Computed values

* Hf3Zr3B3N2 [Cm]: HSE06 hybrid DFT (remark: doubtful: it includes the strain energy of another functional's geometry) formation energy -1.1 eV atom⁻¹
* Sn$_{4}$Ag$_{3}$AuBa$_{2}$ [No. 115], Va$_\text{Ba}^{×}$ center, 30-atom supercell: r2SCAN+SOC near-Fermi-level density of states (DOS, window half-width ≈ 0.4 eV) 0.475 states/eV per atom